Formula  Space group  Method  Result
monoclinic ZrTa2Te6  C2/m, #12  r²SCAN+rVV10  electrons per atom (filled shells, Te 5p) 4.2; band centre from the Fermi level (filled shells, Te 5p) -3.20 eV
cubic Ba2MgIrO6  Fm-3m, #225  DFT-r2SCAN  quadrupole coupling size (Mg) 0.654 MHz; highest NQR line (Mg) 0.196 MHz; field gradient Vzz (O) 8.40 ×10²¹ V/m²; field gradient's asymmetry (O) 0.00; quadrupole coupling size (O) 5.20 MHz; highest NQR line (O) 1.56 MHz
ScPd5In4  P4/mmm  DFT-r2SCAN  states at the Fermi level per eV per atom of its element (Sc 3d) 0.53; states at the Fermi level per eV per atom of its element (Pd 4d) 0.20; states at the Fermi level per eV per atom of its element (In 5s) 0.089; states at the Fermi level per eV per atom of its element (In 5p) 0.31
anorthite (CAS2)  P-1, #2  DFT-r2SCAN  elastic constant (C45) -10.0 GPa; elastic constant (C46) -8.3 GPa; elastic constant (C56) 1.4 GPa
tetragonal Sr2Pt4AgZn3  P-4m2, #115  DFT-r2SCAN  mean Bader charge (Sr) 1.44 e; mean Bader charge (Pt) -0.98 e; mean Bader charge (Ag) -0.07 e; mean Bader charge (Zn) 0.37 e
tetragonal CdZnGa4S8  P-4, #81  DFT-r2SCAN  mean Bader charge (Cd) 0.93 e; mean Bader charge (Zn) 0.98 e; mean Bader charge (Ga) 1.32 e; mean Bader charge (S) -0.90 e
monoclinic Na3SmSc2Te6  C2/m, #12  r²SCAN+rVV10 shifted to the HSE06 gap  refractive index at 589 nm (perpendicular to the ab plane) 2.85; refractive index at 589 nm (along b) 3.43; refractive index at 589 nm (along a) 3.44
triclinic AgOF  P-1, #2  DFT-r2SCAN  hole mass (at 14° from the normal to the ac plane) 0.78 m_e; hole mass (at 12° from a) 1.2 m_e
orthorhombic YCu2In  Pmma, #51  DFT-r2SCAN  absorption of a small sphere in water (400 to 700 nm) 18 μm²/μm³; absorption of a small sphere in water (700 to 1350 nm) 6.1 μm²/μm³
K2MnP2S7  P-1  DFT-HSE06  theoretical least direct gap 1.23 eV
Tl3OI  P63/mmc  r²SCAN+rVV10  energy of formation -0.71 eV per atom
orthorhombic MgScCrS4  Imma, #74  DFT-r2SCAN  distance to the next valence band of its spin 0.00 eV